First-principles data

crystal; space group; case; theory; remark; result
Zr2TiSi; I-4; -; PBE; -; "density 5.56 g/cm³; energy above competing phases 118 meV/atom; cohesive energy 6.03 eV/atom; states at Fermi level 1.28 per eV per atom"
NaAlP2S6; Fdd2; -; r2SCAN; -; volume 24 Å³/atom
RbBiS2; R-3m; -; r2SCAN+rVV10; -; "density 5.25 g/cm³; energy above competing phases -54 meV/atom; cohesive energy 3.32 eV/atom"
Na2AlO2; R-3m; -; r2SCAN+rVV10; -; "least plasma energy over polarisations 0.18 eV; share of sunlight that a flat surface absorbs 38 %; plasmonic quality −ε1/ε2 at 633 nm 3.44; reflectance at 633 nm 66 %; transmittance of daylight through a film 10 nm thick 98 %; contrast of the reflectance between polarisations at 633 nm 80 points"
BiGaO3; Cmcm; -; HSE06; without LO-TO splitting; highest zone-center phonon frequency 692 cm-1
NaHoTi2O6; Pmn21; -; PBEsol, for one domain at 0 K; -; size of the longitudinal piezoelectric coefficient d along c 6.4 pC/N
CdCN2; I-4m2; -; r2SCAN; -; mean electron effective mass 0.71 m_e
CaCN2; R-3m; -; r2SCAN; -; electronic permittivity 3.22
BaNb2O3N2; C2/m; -; r2SCAN+rVV10; without LO-TO splitting; highest zone-center phonon frequency 827 cm-1
double perovskite Sr2AlNbO6; -; -; HSE06; -; calculated least direct gap 4.53 eV
Fe2PdCu; I4/mmm; -; r2SCAN; -; calculated band gap 0.0 eV
NbOSBr; C2/m; -; r2SCAN+rVV10; -; volume 21 Å³/atom
Sr3In2; I4/mmm; -; r2SCAN, from the optical spectrum; -; plasma energy of the free electrons 4.13 eV
K2NbOBr4; P4mm; -; r2SCAN+rVV10; -; "density 3.64 g/cm³; energy above competing phases 9 meV/atom; cohesive energy 4.04 eV/atom"
K2MgGeSe4; I-42m; -; GW (G0W0 from r2SCAN); -; calculated band gap 3.7 eV
YTh2C; P-3m1; -; r2SCAN; -; calculated band gap 0.0 eV
KI3Cl2; Cmcm; -; HSE06; -; calculated least direct gap 2.39 eV
LiPdH2; P4/mmm; -; r2SCAN; -; phonon-limited resistivity at 300 K 7 μΩ cm
NaAgBr2; P4/mmm; -; r2SCAN; -; formation energy -1.1 eV/atom
SrPt2Ge2; I4/mmm; -; r2SCAN; -; "share of sunlight that a flat surface absorbs 40 %; plasmonic quality −ε1/ε2 at 633 nm 0.19; reflectance at 633 nm 46 %; transmittance of daylight through a film 10 nm thick 45 %"
ZrAs; Fm-3m; -; PBEsol; -; "coherence length without defects 104 nm; product of λ and the phonons' mean square energy 192 meV²; spread of the superconducting gap over the Fermi surface 71 %; London penetration depth without defects 43 nm; logarithmic mean energy of the phonons that couple 13.2 meV"
Ag4TeS7; Pm; -; r2SCAN; -; "least plasma energy over polarisations 3.89 eV; share of sunlight that a flat surface absorbs 50 %; transmittance of daylight through a film 200 nm thick 4 %"
Li3(N3)Br2; C2/m; compare: mixture; LDA against the same mixture; -; energy in LDA above the mixture of its competing phases -5 meV per atom
NaSnVO4; Cmcm; -; r2SCAN+rVV10; -; volume 15 Å³/atom
AsTe4I; P3m1; -; r2SCAN+rVV10; -; net magnetic moment 0.0 μB/atom
MgCu4P2; P42/mnm; -; PBEsol, Reuss's bound at 300 K; -; Reuss bulk modulus at 300 K by PBEsol 114.4 GPa
TlSbS2; R3; -; r2SCAN+rVV10; -; formation energy -0.4 eV/atom
NaCrGeS4; Pm; -; r2SCAN; -; "density-of-states mass of the electrons 1.00 mₑ; electron mass in the lightest direction 0.70 mₑ; electron mass in the heaviest direction 2.08 mₑ; electrons' distance to the next band at their edge 1.54 eV; density-of-states mass of the holes 4.39 mₑ; hole mass in the lightest direction 0.49 mₑ"
Sc2O2S; P63/mmc; -; r2SCAN+rVV10; -; "density 3.81 g/cm³; energy above competing phases -46 meV/atom; cohesive energy 6.83 eV/atom"
MgTiO(PO4)F; P212121; -; HSE06; -; calculated band gap 4.6 eV
NaZnNb3O9; Cc; -; r2SCAN; -; calculated band gap 2.8 eV
Cs2CF6; Fm-3m; -; HSE06; -; formation energy -1.9 eV/atom